Calculated properties

Formula, Space group, experiment, Method, Calculated energy gap [eV]
CuAlS2, "R-3m, No. 166", CuAlS2 (chalcopyrite): band gap = 3.5 eV (approximate), WC, 1.45
NiAu5In4, "C2/m, No. 12", -, r2SCAN+rVV10, 0.00